Simulation summary

HSE06 gives Ag2GeTe3 [Cmc21] a volume per atom of 32 Å³/atom.

HSE06 gives Cu3Au-type Pt3In (-0.8% (111) biaxial strain) a calculated Eg of 0.0 eV. As measured, unstrained Pt3In (Cu3Au type, Pm-3m) has a band gap of 0 eV (a metal, no gap).